Fe2Co2PtNi (P4mm), +1.2% biaxial strain in the (001) plane
functional: GGA-PBE
average volume per atom: 12 A^3/atom